At the DFT (PBEsol) level, ordered Ga0.25Al0.75Sb0.75As0.25 (Pm) shows an isotropic shear modulus μ (Hill approximation) of 30.95 GPa, a Hill Young's modulus EH of 78.49 GPa, a ν (Hill average) of 0.268, a hardness (Vickers, empirical estimate) of 4.674 GPa and an aggregate compressional wave velocity VP of 4.681 km/s.
According to DFT (PBEsol), CaLa2ZrO6 (R3) has an isotropic shear modulus μ (Hill approximation) of 55.33 GPa, a Hill Young's modulus EH of 142.6 GPa, an elastic stiffness constant C11 of 236.0 GPa, an elastic stiffness constant C12 of 118.2 GPa and an elastic stiffness constant C13 of 64.49 GPa.
At the SevenNet-l3i5 (machine-learned potential) level, ZrTiAg (P4/mmm) shows an isotropic shear modulus μ (Hill approximation) of 29.29 GPa, a Hill Young's modulus EH of 80.76 GPa, an elastic stiffness constant C11 of 132.3 GPa, an elastic stiffness constant C12 of 88.39 GPa, an elastic stiffness constant C13 of 107.6 GPa and an elastic stiffness constant C33 of 135.4 GPa.
According to PET-MAD-S 1.6 (machine-learned potential), Al5P2As2Sb (R3m) has an isotropic shear modulus μ (Hill approximation) of 38.36 GPa, a Hill Young's modulus EH of 96.67 GPa, an elastic stiffness constant C11 of 122.3 GPa, an elastic stiffness constant C12 of 41.71 GPa, an elastic stiffness constant C13 of 34.17 GPa and an elastic stiffness constant C33 of 139.6 GPa.
At the DFT (PBEsol) level, Rb4Ta3NbO12 (Im-3m) shows an isotropic shear modulus μ (Hill approximation) of 129.7 GPa, a Hill Young's modulus EH of 319.1 GPa, an elastic stiffness constant C11 of 421.8 GPa, an elastic stiffness constant C12 of 84.68 GPa and an elastic stiffness constant C44 of 108.7 GPa.
According to PET-OMAD-S (machine-learned potential), rhombohedral BaTiO3 (external pressure of 15 GPa) has an isotropic shear modulus μ (Hill approximation) of 138.2 GPa, a Hill Young's modulus EH of 346.9 GPa, an elastic stiffness constant C11 of 422.6 GPa, an elastic stiffness constant C12 of 144.3 GPa, an elastic stiffness constant C13 of 140.5 GPa and an elastic stiffness constant C33 of 426.7 GPa. In the lab, BaTiO3 (P4mm) at ambient pressure shows a shear modulus of 38 GPa (ceramic, 298 K, about 99% dense, ultrasonic) and a Young's modulus of 110 GPa.
According to PET-MAD-S 1.6 (machine-learned potential), Zr2CN4 (P-3m1) has an isotropic shear modulus μ (Hill approximation) of 36.79 GPa, a Hill Young's modulus EH of 103.0 GPa, an elastic stiffness constant C11 of 238.8 GPa, an elastic stiffness constant C12 of 151.4 GPa, an elastic stiffness constant C13 of 106.6 GPa and an elastic stiffness constant C33 of 341.3 GPa.
At the PET-MAD-S 1.6 (machine-learned potential) level, Nb3Mo (Fm-3m) shows an isotropic shear modulus μ (Hill approximation) of 29.69 GPa, a Hill Young's modulus EH of 82.60 GPa, an elastic stiffness constant C11 of 180.3 GPa, an elastic stiffness constant C12 of 99.15 GPa, an elastic stiffness constant C44 of 24.04 GPa and a ν (Hill average) of 0.391.
According to PET-OMAD-S (machine-learned potential), W2GeP (P4mm) has an isotropic shear modulus μ (Hill approximation) of 139.1 GPa, a Hill Young's modulus EH of 344.4 GPa, an elastic stiffness constant C11 of 345.3 GPa, an elastic stiffness constant C12 of 179.6 GPa, an elastic stiffness constant C13 of 140.7 GPa and an elastic stiffness constant C33 of 356.0 GPa.
At the EAM (force field) level, Pt2CuAg5 (I4/mmm) shows an isotropic shear modulus μ (Hill approximation) of 49.25 GPa, a Hill Young's modulus EH of 133.0 GPa, a highest zone-center phonon frequency of the computed cell of 218.1 cm⁻¹, a mixing energy relative to PtCu3 and PtAg3 in the Pm-3m structure of 30.48 meV per atom, a ν (Hill average) of 0.350 and an aggregate compressional wave velocity VP of 4.004 km/s.
At the MACE-MPA-0 (machine-learned potential) level, InGaBi2O8 (P-1) shows an isotropic shear modulus μ (Hill approximation) of 55.52 GPa, a Hill Young's modulus EH of 144.5 GPa, a ν (Hill average) of 0.301, an aggregate compressional wave velocity VP of 5.082 km/s, a transverse acoustic velocity vT in polycrystalline form of 2.710 km/s and a Debye temperature from elastic constants of 379.7 K.
At the PET-MAD-S 1.6+D3(BJ) (machine-learned potential) level, MgCu2GeSeTe3 (Cm) shows an isotropic shear modulus μ (Hill approximation) of 20.46 GPa, a Hill Young's modulus EH of 54.46 GPa, a ν (Hill average) of 0.331, an aggregate compressional wave velocity VP of 3.871 km/s, a transverse acoustic velocity vT in polycrystalline form of 1.947 km/s and a Debye temperature from elastic constants of 218.4 K.